DFT results

HSE06 run on CaNiSi2 in P63/mmc, (11-20) surface, 3.8 Å film finished: workfunction = 3.86 eV